Calculated properties

* Sr2FeO2F2 (I4/mmm, #139): HSE06 hybrid DFT single-crystal elastic constant C44 37.45 GPa, highest spin moment of any atom 3.570 μB, VRH Poisson's ratio 0.282, polycrystalline longitudinal sound velocity 5.787 km/s, polycrystalline shear wave velocity 3.190 km/s, Debye temperature (elastic) 430.1 K
* ScGa4N5 (I-4m2, #119): MACE-MPA-0 (machine-learned potential) single-crystal elastic constant C44 84.78 GPa, VRH Poisson's ratio 0.289, polycrystalline longitudinal sound velocity 6.752 km/s, polycrystalline shear wave velocity 3.680 km/s, Debye temperature (elastic) 530.9 K
* Sb2CrO2Se3 (I4/mmm, #139): SevenNet-0 (machine-learned potential) single-crystal elastic constant C44 11.35 GPa, VRH Poisson's ratio 0.329, polycrystalline longitudinal sound velocity 3.788 km/s, polycrystalline shear wave velocity 1.915 km/s, Debye temperature (elastic) 242.4 K
* Ca2DyS3 (P-3m1, #164): PET-OMat-S (machine-learned potential) single-crystal elastic constant C44 55.65 GPa, VRH Poisson's ratio 0.234, polycrystalline longitudinal sound velocity 5.508 km/s, polycrystalline shear wave velocity 3.246 km/s, Debye temperature (elastic) 380.3 K
* Sr2AuP (Fm-3m, #225): SOGGA11 single-crystal elastic constant C44 17.78 GPa, VRH Poisson's ratio 0.230, polycrystalline longitudinal sound velocity 3.441 km/s, polycrystalline shear wave velocity 2.038 km/s, Debye temperature (elastic) 220.9 K
* Cs2NaNbSe4 (I-42m, #121): SevenNet-0 (machine-learned potential) single-crystal elastic constant C44 3.34 GPa, VRH Poisson's ratio 0.335
* Hg4S2SeTe (P3m1): DFT (PBEsol) single-crystal elastic constant C44 11.66 GPa, VRH Poisson's ratio 0.375, polycrystalline longitudinal sound velocity 2.977 km/s, polycrystalline shear wave velocity 1.333 km/s, Debye temperature (elastic) 146.8 K
* Be5S4Te (I-4m2, #119): SevenNet-0 (machine-learned potential) single-crystal elastic constant C44 50.28 GPa, VRH Poisson's ratio 0.275, polycrystalline longitudinal sound velocity 6.743 km/s, polycrystalline shear wave velocity 3.756 km/s, Debye temperature (elastic) 495.8 K
* Cd3Te2Cl2 (I2_13, #199): DFT (PBEsol) single-crystal elastic constant C44 8.17 GPa, VRH Poisson's ratio 0.300, polycrystalline longitudinal sound velocity 2.119 km/s, polycrystalline shear wave velocity 1.132 km/s, Debye temperature (elastic) 123.0 K
* NaLaBi2O6 (R3, #146): SevenNet-0 (machine-learned potential) single-crystal elastic constant C44 37.26 GPa, VRH Poisson's ratio 0.306, polycrystalline longitudinal sound velocity 4.103 km/s, polycrystalline shear wave velocity 2.169 km/s, Debye temperature (elastic) 286.6 K
* ZrTi4MoN6 (P3m1, #156): PET-OMAD-S (machine-learned potential) single-crystal elastic constant C44 180.2 GPa, VRH Poisson's ratio 0.287, polycrystalline longitudinal sound velocity 8.214 km/s, polycrystalline shear wave velocity 4.492 km/s, Debye temperature (elastic) 697.5 K
* La6Zn4AlSi (I4/mmm): SevenNet-l3i5 (machine-learned potential) single-crystal elastic constant C44 31.03 GPa, VRH Poisson's ratio 0.348, polycrystalline longitudinal sound velocity 3.481 km/s, polycrystalline shear wave velocity 1.681 km/s, Debye temperature (elastic) 188.7 K
* Sc2InAl2N5 (R3m, #160): SevenNet-0+D3(BJ) (machine-learned potential) single-crystal elastic constant C44 118.6 GPa, VRH Poisson's ratio 0.297, polycrystalline longitudinal sound velocity 8.275 km/s, polycrystalline shear wave velocity 4.444 km/s, Debye temperature (elastic) 679.1 K
* Pd5Ga (P-62m, #189): DFT (PBEsol) single-crystal elastic constant C44 35.01 GPa, polarization-averaged intraband plasma energy 4.325 eV, intraband plasma frequency ω_p (E ∥ ab) 4.450 eV, bare c-axis plasma frequency ω_p,c 4.062 eV, ⟨ρλ⟩ (orientational average) 10.94 10⁻¹⁶ Ω m², resistivity–mean free path product in the basal plane 9.722 10⁻¹⁶ Ω m²
* MgScIrCu (F-43m, #216): DFT (PBEsol) single-crystal elastic constant C44 68.64 GPa, VRH Poisson's ratio 0.351, polycrystalline longitudinal sound velocity 4.578 km/s, polycrystalline shear wave velocity 2.191 km/s, Debye temperature (elastic) 293.4 K
* LaAu4ZnIn (I-4m2, #119): SevenNet-l3i5 (machine-learned potential) single-crystal elastic constant C44 11.47 GPa, VRH Poisson's ratio 0.427, polycrystalline longitudinal sound velocity 3.008 km/s, polycrystalline shear wave velocity 1.075 km/s, Debye temperature (elastic) 132.5 K
* SnPtGe (F-43m, #216): SOGGA single-crystal elastic constant C44 15.44 GPa, VRH Poisson's ratio 0.427, polycrystalline longitudinal sound velocity 3.732 km/s, polycrystalline shear wave velocity 1.333 km/s, Debye temperature (elastic) 166.1 K
* Ga2B4As3Bi3 (P3m1): MACE-MPA-0 (machine-learned potential) single-crystal elastic constant C44 29.50 GPa, VRH Poisson's ratio 0.310, polycrystalline longitudinal sound velocity 4.279 km/s, polycrystalline shear wave velocity 2.244 km/s, Debye temperature (elastic) 274.0 K
* KBiF4 (P4/mmm, #123): SevenNet-l3i5 (machine-learned potential) single-crystal elastic constant C44 17.17 GPa, VRH Poisson's ratio 0.289, polycrystalline longitudinal sound velocity 4.070 km/s, polycrystalline shear wave velocity 2.219 km/s, Debye temperature (elastic) 287.1 K
* Na3CuCl4 (I-42m, #121): PET-OMat-S (machine-learned potential) single-crystal elastic constant C44 6.34 GPa, VRH Poisson's ratio 0.438, polycrystalline longitudinal sound velocity 3.561 km/s, polycrystalline shear wave velocity 1.180 km/s, Debye temperature (elastic) 133.0 K
* RbCs2OCl (P4/mbm, #127): MACE-MPA-0+D3(BJ) (machine-learned potential) single-crystal elastic constant C44 9.08 GPa, Γ-point frequency of the computational cell's topmost phonon branch 247.1 cm^-1, VRH Poisson's ratio 0.308, polycrystalline longitudinal sound velocity 2.788 km/s, polycrystalline shear wave velocity 1.469 km/s, Debye temperature (elastic) 149.9 K
* ZnInGaS4 (I-4, #82): MACE-MPA-0 (machine-learned potential) single-crystal elastic constant C44 30.13 GPa, Γ-point frequency of the computational cell's topmost phonon branch 321.3 cm^-1, VRH Poisson's ratio 0.268, polycrystalline longitudinal sound velocity 4.396 km/s, polycrystalline shear wave velocity 2.476 km/s, Debye temperature (elastic) 287.0 K
* Ga2Al3As4P (R3m, #160): PET-OMat-S (machine-learned potential) single-crystal elastic constant C44 36.33 GPa, VRH Poisson's ratio 0.245, empirical-model Hv 6.192 GPa, polycrystalline longitudinal sound velocity 5.530 km/s, polycrystalline shear wave velocity 3.215 km/s, Debye temperature (elastic) 373.1 K
* Al4NP3 (P3m1, #156): GFN1-xTB (tight binding) single-crystal elastic constant C44 27.96 GPa, VRH Poisson's ratio 0.306, empirical-model Hv 4.887 GPa, polycrystalline longitudinal sound velocity 7.094 km/s, polycrystalline shear wave velocity 3.752 km/s, Debye temperature (elastic) 464.7 K
* BaPtZn2Si (I4mm): PET-OMat-S (machine-learned potential) single-crystal elastic constant C44 30.04 GPa, VRH Poisson's ratio 0.343, polycrystalline longitudinal sound velocity 3.598 km/s, polycrystalline shear wave velocity 1.759 km/s, Debye temperature (elastic) 212.5 K
* Rb3LuBr6 (R-3): HISS single-crystal elastic constant C44 4.65 GPa, Γ-point frequency of the computational cell's topmost phonon branch 166.8 cm^-1, VRH Poisson's ratio 0.332, polycrystalline longitudinal sound velocity 2.210 km/s, polycrystalline shear wave velocity 1.110 km/s, Debye temperature (elastic) 107.6 K
* Co3CuAl2 (P4mm): MACE-MPA-0 (machine-learned potential) single-crystal elastic constant C44 122.5 GPa, VRH Poisson's ratio 0.303, polycrystalline longitudinal sound velocity 5.974 km/s, polycrystalline shear wave velocity 3.173 km/s, Debye temperature (elastic) 465.0 K
* Sc3Pd2Zn (P4/mmm, #123): DFT (PBEsol) single-crystal elastic constant C44 49.68 GPa, polarization-averaged intraband plasma energy 4.660 eV, intraband plasma frequency ω_p (E ∥ ab) 5.251 eV, bare c-axis plasma frequency ω_p,c 3.161 eV, ⟨ρλ⟩ (orientational average) 10.99 10⁻¹⁶ Ω m², resistivity–mean free path product in the basal plane 8.876 10⁻¹⁶ Ω m²
* Zr2Cu2GaAl (P-6m2, #187): MACE-MPA-0 (machine-learned potential) single-crystal elastic constant C44 64.21 GPa, VRH Poisson's ratio 0.244, polycrystalline longitudinal sound velocity 5.376 km/s, polycrystalline shear wave velocity 3.127 km/s, Debye temperature (elastic) 404.2 K
* MnFe2Co (R-3m, #166): MACE-MPA-0 (machine-learned potential) single-crystal elastic constant C44 48.68 GPa, VRH Poisson's ratio 0.343, polycrystalline longitudinal sound velocity 4.869 km/s, polycrystalline shear wave velocity 2.379 km/s, Debye temperature (elastic) 356.0 K
* PdAu2In (P4/mmm): PET-OMat-S (machine-learned potential) single-crystal elastic constant C44 33.81 GPa, VRH Poisson's ratio 0.402, polycrystalline longitudinal sound velocity 3.329 km/s, polycrystalline shear wave velocity 1.349 km/s, Debye temperature (elastic) 173.6 K
* CdHg4SeTe4 (R3m, #160): Stillinger-Weber (force field) single-crystal elastic constant C44 14.56 GPa, VRH Poisson's ratio 0.336, polycrystalline longitudinal sound velocity 2.925 km/s, polycrystalline shear wave velocity 1.454 km/s, Debye temperature (elastic) 152.1 K